r2SCAN+rVV10 with HSE06 band edges predicts that MnIr (110)/trigonal lanthanum oxide (01-11) (remark: this method failed a lab check: a barrier's change between two metals on one substrate) has a φBn of 2.45 eV and a φBp of 2.83 eV.